gaseous LaO(OH)⁺, doublet, cation of: hydroxooxolanthanum by ωB97X-D3(BJ) → Hirshfeld atomic charge of La 1.49 e, Hirshfeld charge of the monatomic O ligand on the La center -0.28 e, Hirshfeld partial charge of the OH fragment -0.21 e, Hirshfeld spin population ρ_spin(La) 0.04, Hirshfeld Nα − Nβ for the terminal O on the central La 0.94, Hirshfeld Nα − Nβ for the hydroxo ligand 0.02
incoming F atom adsorbed on Ru(0001) with 7.9 SiF per nm² already on the surface, surface cell area 1.02 nm² by rev-vdW-DF2 (remark: the layer has a lower arrangement that the search missed; the search may have missed a lower arrangement of the layer) → shortest F–Ru bond length between adsorbate and surface 2.02 Å
β-Si3N4(0001) with 6.0 OH and 6.0 NH per nm², reaction O-[C4H12NSi]* + MoO2Cl2 → O-MoOCl2(O[C4H12NSi])* at a full inhibitor layer of bis(dimethylamino)dimethylsilane (bound by SiMe2(NMe2)2 + H* → SiC4H12N* + C2H7N; 2.0 per nm²), 1.50 nm² cell, gas at 10 Pa by transition-state theory on optB88-vdW//r2SCAN+rVV10 (remark: not checked against measurements; from a constrained structure, not a true saddle; the slab has a lower form; with estimated vibrations) → log10 of the net turnover frequency in s⁻¹ at 250 °C, neglecting competing reactions -18.2, log10 of the net turnover frequency in s⁻¹ at 400 °C, neglecting competing reactions -14.5, log10 of the net turnover frequency in s⁻¹ at 550 °C, neglecting competing reactions -12.2
gas-phase dissociative ionization e⁻ + AlF3(NHMe2) → AlF2(NHMe2) + F⁺ + 2 e⁻ by CCSD(T)//ωB97X-D3(BJ) (remark: not checked against measurements) → thermodynamic threshold energy at 0 K 24.56 eV
gallium antimonide (space group F-43m), cadmium on a gallium site at an antiphase domain boundary lying on (110), q = -1, with respect to the same defect in the bulk by r2SCAN (VASP) (remark: not checked against measurements) → relative energy of the site adjacent to 1 Ga and 3 Sb atoms at a distance of 1.0 Å from the middle of the fault 0.266 eV, segregation energy at a site with 4 antimony neighbours, 3.3 Å from the fault centre -0.027 eV, segregation energy at a site with 4 antimony neighbours, 5.4 Å from the fault centre 0.012 eV
CaNi2Si (space group P63/mmc) by r2SCAN + Boltzmann transport (remark: this method missed its lab check) → electron-phonon resistivity at 673 K along [100] 19.7 micro-ohm cm, electrical resistivity due to phonon scattering at 673 K, current along c 117 micro-ohm cm, direction-averaged phonon-limited resistivity at 673 K 27.3 micro-ohm cm
clean Mo(110), reaction thiophene → C4H4S* (with its ring open), 1.12 nm² supercell by RPBE//r2SCAN+rVV10 (remark: not checked against measurements) → E(adsorbed products) − E(separated reactants) -2.59 eV
amorphous SiO2 with 4.1 OH per nm², bis(2,4-dimethylpentadienyl)ruthenium adsorbed on a full inhibitor layer of acetic acid (bound by AcOH + OH* → C2H3O2* + H2O; 3.4 per nm²), less one molecule per cell,, 1.45 nm² cell, gas at 10 Pa by transition-state theory on HSE06-D3(BJ)//r2SCAN+rVV10 (remark: not checked against measurements; one patch of a glass that a learned potential made; the slab has a lower form; with estimated vibrations) → base-10 logarithm of the equilibrium fractional coverage of the intact adsorbate at 250 °C, without reactions -7.6